Calculated properties

* methylated amorphous SiO2 (a model of SiOCH), with 2.8 Si-CH3 and 1.4 OH per nm², (3-aminopropyl)triethoxysilane adsorbed, 1.45 nm² cell, gas at 10 Pa: transition-state theory on HSE06-D3(BJ)//r2SCAN+rVV10 (remark: not checked against measurements; one patch of a glass that a learned potential made; the slab may have a lower form) lg θ$_{eq}$ for molecular adsorption at 250 °C, with no reactions considered -3.0